[r²SCAN] WCr4 (space group I4/m), neutral H interstitial, 25-atom cell, W-rich: formation energy = 0.42 eV
[GGA-PBEsol] C6 Cr1 Mo3 Ta2 (space group No. 156), neutral Mo vacancy (site 2 of 3), 48 atoms per supercell, pure elements as reference: formation energy = 6.13 eV
[DFT-LDA] HfTaAl4 (space group F-43m), neutral Al vacancy, 24-atom cell, from the pure elements (remark: doubtful: it includes the strain energy of another functional's geometry): formation energy = 0.64 eV
[HSE] Mo1 Si2 W1 (space group No. 99), neutral Mo vacancy, 32 atoms per supercell, pure elements as reference (remark: doubtful: it includes the strain energy of another functional's geometry): formation energy = 4.04 eV